NH2/NH-terminated amorphous Si3N4 (4.3 and 4.3 groups/nm², respectively) following the adsorption step Mo(cht)(CO)3 → Mo(cht)(CO)2* + CO, reaction Mo(cht)(CO)2* + H2 → Mo(cht)(CO)2(H2) (which leaves the surface), 1.16 nm² cell, gas at 10 Pa by transition-state theory on optB88-vdW//r2SCAN+rVV10 (remark: not checked against measurements; a lower path may exist; its edge-sharing tetrahedra may be unusually reactive; one patch of a glass that a learned potential made; the slab has a lower form) => log10(r_net / s⁻¹) per site at 150 °C, competing reactions neglected -8.2, log10(r_net / s⁻¹) per site at 250 °C, competing reactions neglected -5.9, log10(r_net / s⁻¹) per site at 350 °C, competing reactions neglected -4.3, log10(r_net / s⁻¹) per site at 450 °C, competing reactions neglected -3.2
amorphous InGaZnO4 surface bearing 6.9 OH groups per nm², reaction HfCl4 → HfCl3* + Cl* at a full inhibitor layer of (dimethylamino)trimethylsilane (bound by SiMe3(NMe2) + H* → SiC3H9* + C2H7N; 3.4 per nm²), 1.16 nm² cell, gas at 10 Pa by transition-state theory on HSE06-D3(BJ)//r2SCAN+rVV10 (remark: not checked against measurements; from a constrained structure, not a true saddle; one patch of a glass that a learned potential made; the product can fall back, so it assumes a further step that takes 1 s; the slab has a lower form; with estimated vibrations) => log10(r_net / s⁻¹) per site at 150 °C, competing reactions neglected -22.2, log10(r_net / s⁻¹) per site at 250 °C, competing reactions neglected -20.6, log10(r_net / s⁻¹) per site at 350 °C, competing reactions neglected -19.5
clean W(110) surface, reaction Mo(PhEt)2 → C16H19Mo* + H* (by C-H scission; Mo(PhEt)2 = bis(ethylbenzene)molybdenum) at a full inhibitor layer of trimethoxy(propyl)silane (bound by Si(nPr)(OMe)3 → SiC5H13O2* + CH2O* + ½ H2; 2.0 per nm²), 1.48 nm² cell, gas at 10 Pa by transition-state theory on rev-vdW-DF2//r2SCAN+rVV10 (remark: not checked against measurements; assumes that the H is carried off; the inhibitors move aside, over an unknown barrier; with estimated vibrations) => log10(r_net / s⁻¹) per site at 150 °C, competing reactions neglected -19.0, log10(r_net / s⁻¹) per site at 250 °C, competing reactions neglected -16.0, log10(r_net / s⁻¹) per site at 350 °C, competing reactions neglected -13.9
amorphous SiO2 with 4.1 OH per nm², reaction Ru(PhEt)(Et-chd) → Ru(PhEt)* + Et-chd (Ru(PhEt)(Et-chd) = (1-ethyl-1,4-cyclohexadiene)(ethylbenzene)ruthenium) at a full inhibitor layer of acetic acid (bound by AcOH + OH* → C2H3O2* + H2O; 3.4 per nm²), less one molecule per cell,, 1.45 nm² cell, gas at 10 Pa by transition-state theory on r2SCAN+rVV10 (remark: not checked against measurements; crowded by its periodic images; from a constrained structure, not a true saddle; one patch of a glass that a learned potential made; the constraint may raise the top; the separated products may be too high; the slab has a lower form; the true top may be higher; with estimated vibrations) => log10(r_net / s⁻¹) per site at 150 °C, competing reactions neglected -23.0, log10(r_net / s⁻¹) per site at 250 °C, competing reactions neglected -19.0, log10(r_net / s⁻¹) per site at 350 °C, competing reactions neglected -16.3
amorphous HfO2 surface bearing 6.7 OH groups per nm², reaction HfCl4 → HfCl3* + Cl* at a full inhibitor layer of 2,2,6,6-tetramethyl-3,5-heptanedione (enol) (bound by Hthd + OH* → C11H19O2* + H2O; 1.7 per nm²), less one molecule per cell,, 1.19 nm² cell, gas at 10 Pa by transition-state theory on ωB97M-V//r2SCAN+rVV10 (remark: not checked against measurements; one patch of a glass that a learned potential made; the product can fall back, so it assumes a further step that takes 1 s; with estimated vibrations) => log10(r_net / s⁻¹) per site at 150 °C, competing reactions neglected 1.8, log10(r_net / s⁻¹) per site at 250 °C, competing reactions neglected 1.6, log10(r_net / s⁻¹) per site at 350 °C, competing reactions neglected 1.5
TiN (100), bare, reaction [C2H6N]* + RuCp2 → C5H5* + [C2H6N]Ru(C5H5) (RuCp2 = bis(cyclopentadienyl)ruthenium) at a full inhibitor layer of bis(dimethylamino)dimethylsilane (bound by SiMe2(NMe2)2 → SiC4H12N* + C2H6N*; 1.1 per nm²), less one molecule per cell,, 1.78 nm² cell, gas at 10 Pa by transition-state theory on optB88-vdW//r2SCAN+rVV10 (remark: not checked against measurements; from a constrained structure, not a true saddle; the final products' energy is unknown; with estimated vibrations) => log10(r_net / s⁻¹) per site at 150 °C, competing reactions neglected -39.1, log10(r_net / s⁻¹) per site at 250 °C, competing reactions neglected -31.6, log10(r_net / s⁻¹) per site at 350 °C, competing reactions neglected -26.4
amorphous Al2O3 surface bearing 7.2 OH groups per nm², reaction O-H* + HfCpCl3 → O-Hf(C5H5)Cl2* + HCl (HfCpCl3 = trichloro(cyclopentadienyl)hafnium), 1.11 nm² cell, gas at 10 Pa by transition-state theory on r2SCAN+rVV10 (remark: this method missed its lab check on sticking probabilities; a higher saddle may lie on the way; a lower path may exist; includes a surface proton's move; one patch of a glass that a learned potential made; other bonds change too; the slab has a lower form; with estimated vibrations) => log10(r_net / s⁻¹) per site at 150 °C, competing reactions neglected 3.2, log10(r_net / s⁻¹) per site at 250 °C, competing reactions neglected 4.1, log10(r_net / s⁻¹) per site at 350 °C, competing reactions neglected 4.0, log10(r_net / s⁻¹) per site at 450 °C, competing reactions neglected 4.0
amorphous WO3 with 4.1 OH per nm² (a model of tungsten's native oxide), reaction O-H* + Hf(NO3)4 → O-Hf(NO3)3* + HNO3, 1.46 nm² cell, gas at 10 Pa by transition-state theory on r2SCAN+rVV10 (remark: this method missed its lab check on sticking probabilities; a higher saddle may lie on the way; an upper limit; no saddle was found; one patch of a glass that a learned potential made; the path is probably at a poor site) => log10(r_net / s⁻¹) per site at 150 °C, competing reactions neglected 4.1, log10(r_net / s⁻¹) per site at 250 °C, competing reactions neglected 4.0, log10(r_net / s⁻¹) per site at 350 °C, competing reactions neglected 4.0, log10(r_net / s⁻¹) per site at 450 °C, competing reactions neglected 4.0